At the vdW-DF-C09 level, monoclinic LaAlSe2 (Pm, No. 6) shows a ΔEf of -1.47 eV/atom.
At the LDA level, orthorhombic YZrCoNiAl (Pmm2, No. 25) ((2,2) superlattice) (remark: doubtful: it includes the strain energy of another functional's geometry) shows a ΔEf of -0.46 eV/atom.
At the SevenNet-l3i5 (machine-learned potential) level, antiperovskite Ba3SnO (Pm-3m, No. 221) shows a ΔEf of -1.42 eV/atom.
According to WC, orthorhombic Li2MnBr4 (Cmmm, No. 65) has a ΔEf of -1.31 eV/atom.
According to PBEsol, hexagonal Fr2ZnCdAs2 (P-6m2, No. 187) ((1,1) superlattice) has a ΔEf of -0.32 eV/atom.
At the optPBE-vdW level, Nb5Cr (Cmmm) (remark: doubtful: it includes the strain energy of another functional's geometry) shows a ΔEf of 0.05 eV/atom.
At the r2SCAN level, tetragonal Co2PtPdCuSi (P-4m2, No. 115) ((2,2) superlattice) (remark: doubtful: it includes the strain energy of another functional's geometry) shows a ΔEf of 0.03 eV/atom.
At the revTPSS level, orthorhombic HfMn2AsP (Pmmn, No. 59) ((2,2) superlattice) (remark: doubtful: it includes the strain energy of another functional's geometry) shows a ΔEf of -0.59 eV/atom.
At the AM05 level, monoclinic CaBiSbO4 (C2/m, No. 12) ((2,2) superlattice) (remark: doubtful: it includes the strain energy of another functional's geometry) shows a ΔEf of -1.81 eV/atom.
At the PET-OMat-S (machine-learned potential) level, tetragonal SrMgBi (I4/mmm, No. 139) shows a ΔEf of -0.59 eV/atom.
At the vdW-DF2 level, monoclinic Mg2C3 (C2/m, No. 12) shows a ΔEf of -0.12 eV/atom. When Mg2C3 (Pnnm) is measured, the formation enthalpy is 79.5 kJ/mol (298 K).
According to SOGGA, Mo2B3 (Cmcm) has a ΔEf of -0.49 eV/atom.